Simulation summary

Task: estimate the r²SCAN result for Cu5Zn4Si in I4/mmm.
Answer: volumetric mass density 7.97 g/cm^3, formation energy ΔEcp relative to the most competing phases 65 meV/atom, cohesive energy of the solid 3.04 eV/atom and DOS(EF) 0.23 per eV per atom

Task: estimate the r²SCAN result for Li4Ca4Si2S5 in No. 166.
Answer: volumetric mass density 2.29 g/cm^3, formation energy ΔEcp relative to the most competing phases 18 meV/atom, cohesive energy of the solid 4.24 eV/atom and DOS(EF) 0.07 per eV per atom

Q: What does r²SCAN give for NbPtIn in No. 216?
A: The volumetric mass density is 11.03 g/cm^3, the formation energy ΔEcp relative to the most competing phases is 11 meV/atom and the cohesive energy of the solid is 5.38 eV/atom.

Task: estimate the r2SCAN+rVV10 result for CsGe2Nb8Te8 in P4/m (no spin).
Answer: volumetric mass density 6.50 g/cm^3, cohesive energy of the solid 5.06 eV/atom and DOS(EF) 0.124 per eV per atom

Task: estimate the r²SCAN result for Y3O4F in Cmc21.
Answer: volumetric mass density 4.31 g/cm^3, formation energy ΔEcp relative to the most competing phases 62 meV/atom and cohesive energy of the solid 7.01 eV/atom

Task: estimate the r²SCAN result for Ir3O7 in No. 2.
Answer: volumetric mass density 10.48 g/cm^3, formation energy ΔEcp relative to the most competing phases 78 meV/atom, cohesive energy of the solid 4.90 eV/atom and DOS(EF) 0.44 per eV per atom

Q: What does GGA-PBEsol give for LaNi2In2 in No. 12?
A: The volumetric mass density is 8.09 g/cm^3, the formation energy ΔEcp relative to the most competing phases is 4 meV/atom and the DOS(EF) is 0.60 per eV per atom.

Q: What does r²SCAN give for La2NiHfO6 in P21/c?
A: The volumetric mass density is 7.79 g/cm^3, the formation energy ΔEcp relative to the most competing phases is 12 meV/atom and the cohesive energy of the solid is 6.85 eV/atom.

Task: estimate the r2SCANh result for Ca15Zn4BeO20 in No. 1.
Answer: volumetric mass density 3.82 g/cm^3 and formation energy ΔEcp relative to the most competing phases 96 meV/atom

Task: estimate the r²SCAN result for Li47MoO24 in No. 6.
Answer: volumetric mass density 2.34 g/cm^3, formation energy ΔEcp relative to the most competing phases 167 meV/atom and cohesive energy of the solid 3.85 eV/atom

Q: What does r2SCAN+U give for Ti5W7O20(PO4)8 in No. 2?
A: The volumetric mass density is 4.42 g/cm^3 and the formation energy ΔEcp relative to the most competing phases is 46 meV/atom.

Q: What does HSE give for BaSr3Ti4O12 in No. 107?
A: The volumetric mass density is 5.38 g/cm^3 and the formation energy ΔEcp relative to the most competing phases is 5 meV/atom.

Q: What does r²SCAN give for Lu2Tc3Ge in No. 194?
A: The volumetric mass density is 11.26 g/cm^3, the formation energy ΔEcp relative to the most competing phases is 25 meV/atom, the cohesive energy of the solid is 5.65 eV/atom and the DOS(EF) is 0.61 per eV per atom.

Task: estimate the r²SCAN result for AgSO4 in No. 11.
Answer: volumetric mass density 4.28 g/cm^3, formation energy ΔEcp relative to the most competing phases 9 meV/atom and cohesive energy of the solid 3.87 eV/atom

Q: What does r²SCAN give for PaV2Ge2C in P4/mmm?
A: The volumetric mass density is 9.10 g/cm^3, the formation energy ΔEcp relative to the most competing phases is 17 meV/atom, the cohesive energy of the solid is 5.75 eV/atom and the DOS(EF) is 0.52 per eV per atom.

Q: What does r²SCAN give for Sr7Bi2Sn23O32 in No. 1?
A: The volumetric mass density is 5.90 g/cm^3 and the formation energy ΔEcp relative to the most competing phases is 119 meV/atom.

Task: estimate the r2SCAN+rVV10 result for Ba2ThAs2Se in No. 164.
Answer: volumetric mass density 6.18 g/cm^3 and cohesive energy of the solid 5.11 eV/atom

Task: estimate the r²SCAN result for Lu14Si14O47 in No. 8.
Answer: volumetric mass density 6.19 g/cm^3, formation energy ΔEcp relative to the most competing phases 39 meV/atom and cohesive energy of the solid 6.83 eV/atom

Task: estimate the r²SCAN result for PbSn3O8 in No. 71.
Answer: volumetric mass density 7.61 g/cm^3 and cohesive energy of the solid 4.53 eV/atom

Task: estimate the LDA result for Pd5Hg in No. 12.
Answer: volumetric mass density 13.63 g/cm^3, formation energy ΔEcp relative to the most competing phases 19 meV/atom and DOS(EF) 1.51 per eV per atom

Task: estimate the r²SCAN result for K2Pd3Se4 in No. 69.
Answer: volumetric mass density 5.07 g/cm^3, formation energy ΔEcp relative to the most competing phases -44 meV/atom and cohesive energy of the solid 3.49 eV/atom

Task: estimate the r²SCAN result for Hf2Au in No. 194.
Answer: volumetric mass density 14.65 g/cm^3, formation energy ΔEcp relative to the most competing phases 201 meV/atom, cohesive energy of the solid 5.64 eV/atom and DOS(EF) 0.92 per eV per atom

Q: What does r²SCAN give for Na2SrC3 in No. 139?
A: The volumetric mass density is 3.03 g/cm^3, the formation energy ΔEcp relative to the most competing phases is 169 meV/atom and the cohesive energy of the solid is 4.38 eV/atom.

Q: What does r2SCAN+rVV10 give for TaMo4ReS12 in P-6?
A: The volumetric mass density is 5.76 g/cm^3, the formation energy ΔEcp relative to the most competing phases is -16 meV/atom and the cohesive energy of the solid is 5.26 eV/atom.